First-principles data

Compound	Symmetry	Functional	Formation energy [eV/atom]
Cu$_{7}$InAl$_{6}$O$_{14}$	R$\bar{3}$	DFT-r2SCAN	-2.12